Computed values

## Sc4RuRh2 [No. 166]
r²SCAN results
number of electrons in occupied 3d states per Sc atom: 1.8
band center ε_3d − E_F of occupied Sc states: -2.00 eV
number of electrons in occupied 4d states per Ru atom: 7.7
band center ε_4d − E_F of occupied Ru states: -1.89 eV
number of electrons in occupied 4d states per Rh atom: 8.5
band center ε_4d − E_F of occupied Rh states: -2.66 eV

## La2AgZn2 [No. 12]
r²SCAN results
number of electrons in occupied 5d states per La atom: 2.6
band center ε_5d − E_F of occupied La states: -1.60 eV
number of electrons in occupied 4f states per La atom: 0.1
band center ε_4f − E_F of occupied La states: -1.25 eV
number of electrons in occupied 4d states per Ag atom: 9.7
band center ε_4d − E_F of occupied Ag states: -5.27 eV

## TiCuSn [P63/mmc]
r²SCAN results
number of electrons in occupied 5p states per Sn atom: 3.3
band center ε_5p − E_F of occupied Sn states: -3.65 eV

## LaCoAl2 [No. 63]
r²SCAN results
number of electrons in occupied 5d states per La atom: 2.4
band center ε_5d − E_F of occupied La states: -2.58 eV
number of electrons in occupied 4f states per La atom: 0.2
band center ε_4f − E_F of occupied La states: -1.58 eV
number of electrons in occupied 3d states per Co atom: 8.0
band center ε_3d − E_F of occupied Co states: -1.74 eV

## DyRh3B2 [No. 191]
r²SCAN results
number of electrons in occupied 5d states per Dy atom: 2.0
band center ε_5d − E_F of occupied Dy states: -2.99 eV
number of electrons in occupied 4d states per Rh atom: 8.2
band center ε_4d − E_F of occupied Rh states: -3.33 eV
number of electrons in occupied 2p states per B atom: 2.4
band center ε_2p − E_F of occupied B states: -4.35 eV

## Zr2TiN2 [No. 12]
r²SCAN results
number of electrons in occupied 4d states per Zr atom: 2.7
band center ε_4d − E_F of occupied Zr states: -2.95 eV
number of electrons in occupied 3d states per Ti atom: 2.7
band center ε_3d − E_F of occupied Ti states: -2.19 eV
number of electrons in occupied 2p states per N atom: 4.1
band center ε_2p − E_F of occupied N states: -5.10 eV

## BaAgZnBi2 [I-4m2]
r²SCAN+rVV10 results
number of electrons in occupied 5p states per Ba atom: 6.0
band center ε_5p − E_F of occupied Ba states: -14.17 eV
number of electrons in occupied 4d states per Ag atom: 9.9
band center ε_4d − E_F of occupied Ag states: -4.85 eV
number of electrons in occupied 3d states per Zn atom: 10
band center ε_3d − E_F of occupied Zn states: -7.51 eV

## In8Ga [No. 139]
r²SCAN results
number of electrons in occupied 5s states per In atom: 1.3
band center ε_5s − E_F of occupied In states: -4.51 eV
number of electrons in occupied 5p states per In atom: 1.7
band center ε_5p − E_F of occupied In states: -3.76 eV
number of electrons in occupied 4s states per Ga atom: 1.4
band center ε_4s − E_F of occupied Ga states: -4.92 eV

## KTlWSe4 [No. 11]
r²SCAN+rVV10 results
number of electrons in occupied 4p states per Se atom: 4.5
normalized first moment of the occupied Se 4p projected density of states about the VBM: -1.95 eV

## Li2PuF6 [No. 162]
r²SCAN+U results
number of electrons in occupied 6d states per Pu atom: 1.1
normalized first moment of the occupied Pu 6d projected density of states about the VBM: -3.82 eV
number of electrons in occupied 5f states per Pu atom: 4.6
normalized first moment of the occupied Pu 5f projected density of states about the VBM: -1.20 eV
number of electrons in occupied 2p states per F atom: 5.6
normalized first moment of the occupied F 2p projected density of states about the VBM: -2.99 eV

## HfZr2NbN [No. 123]
r²SCAN results
number of electrons in occupied 2p states per N atom: 4.1
band center ε_2p − E_F of occupied N states: -4.82 eV

## AuIrSe4 [P2/m]
r²SCAN results
number of electrons in occupied 5d states per Au atom: 9.3
normalized first moment of the occupied Au 5d projected density of states about the VBM: -4.81 eV
number of electrons in occupied 5d states per Ir atom: 7.7
normalized first moment of the occupied Ir 5d projected density of states about the VBM: -3.03 eV
number of electrons in occupied 4p states per Se atom: 4.3
normalized first moment of the occupied Se 4p projected density of states about the VBM: -3.77 eV

## La6FePd2 [No. 14]
r²SCAN results
number of electrons in occupied 5d states per La atom: 2.2
band center ε_5d − E_F of occupied La states: -1.49 eV
number of electrons in occupied 4f states per La atom: 0.2
band center ε_4f − E_F of occupied La states: -1.47 eV
number of electrons in occupied 3d states per Fe atom: 7.0
band center ε_3d − E_F of occupied Fe states: -1.52 eV

## MgPtCuAl [No. 216]
r²SCAN results
number of electrons in occupied 5d states per Pt atom: 9.3
band center ε_5d − E_F of occupied Pt states: -4.00 eV
number of electrons in occupied 3d states per Cu atom: 9.8
band center ε_3d − E_F of occupied Cu states: -3.45 eV
number of electrons in occupied 3p states per Al atom: 2.8
band center ε_3p − E_F of occupied Al states: -3.88 eV

## Ti2CAs [No. 160]
r²SCAN results
number of electrons in occupied 4p states per As atom: 3.7
band center ε_4p − E_F of occupied As states: -3.49 eV

## Rb2InPuCl6 [No. 14]
r²SCAN+U results
number of electrons in occupied 4p states per Rb atom: 6.0
normalized first moment of the occupied Rb 4p projected density of states about the VBM: -10.20 eV
number of electrons in occupied 5s states per In atom: 1.9
normalized first moment of the occupied In 5s projected density of states about the VBM: -2.22 eV
number of electrons in occupied 5p states per In atom: 0.7
number of electrons in occupied 6d states per Pu atom: 1.8

## CaScHfIr2 [No. 119]
r²SCAN results
number of electrons in occupied 3d states per Sc atom: 1.9
band center ε_3d − E_F of occupied Sc states: -2.24 eV
number of electrons in occupied 5d states per Hf atom: 3.0
band center ε_5d − E_F of occupied Hf states: -2.46 eV
number of electrons in occupied 5d states per Ir atom: 8.2
band center ε_5d − E_F of occupied Ir states: -2.80 eV

## Mg3In2Sn4 [No. 12]
r²SCAN results
number of electrons in occupied 5p states per Sn atom: 2.9
band center ε_5p − E_F of occupied Sn states: -3.08 eV

## MgNiGa4O8 [R3m]
r²SCAN+U results
number of electrons in occupied 2p states per O atom: 5.0
normalized first moment of the occupied O 2p projected density of states about the VBM: -3.15 eV

## Mg2NiRhSb2 [Ibam]
r²SCAN results
number of electrons in occupied 5p states per Sb atom: 4.1
band center ε_5p − E_F of occupied Sb states: -3.64 eV

## Ag2AlTe3 [No. 9]
r²SCAN+rVV10 results
number of electrons in occupied 4d states per Ag atom: 9.8
band center ε_4d − E_F of occupied Ag states: -4.01 eV
number of electrons in occupied 3p states per Al atom: 1.8
number of electrons in occupied 5s states per Te atom: 1.7
band center ε_5s − E_F of occupied Te states: -11.17 eV
number of electrons in occupied 5p states per Te atom: 4.5

## Y2Pt4AgGa3 [No. 115]
r²SCAN results
number of electrons in occupied 4s states per Ga atom: 1.2
band center ε_4s − E_F of occupied Ga states: -7.10 eV
number of electrons in occupied 4p states per Ga atom: 2.3
band center ε_4p − E_F of occupied Ga states: -3.65 eV

## Sc5TiZn6 [Cmmm]
r²SCAN results
number of electrons in occupied 3d states per Sc atom: 2.2
band center ε_3d − E_F of occupied Sc states: -1.58 eV
number of electrons in occupied 3d states per Ti atom: 3.1
band center ε_3d − E_F of occupied Ti states: -1.20 eV
number of electrons in occupied 3d states per Zn atom: 9.9
band center ε_3d − E_F of occupied Zn states: -7.24 eV

## ZrTiSnC [No. 164]
r²SCAN results
number of electrons in occupied 4d states per Zr atom: 3.0
band center ε_4d − E_F of occupied Zr states: -2.77 eV
number of electrons in occupied 3d states per Ti atom: 2.8
band center ε_3d − E_F of occupied Ti states: -2.44 eV
number of electrons in occupied 5s states per Sn atom: 1.5
band center ε_5s − E_F of occupied Sn states: -7.64 eV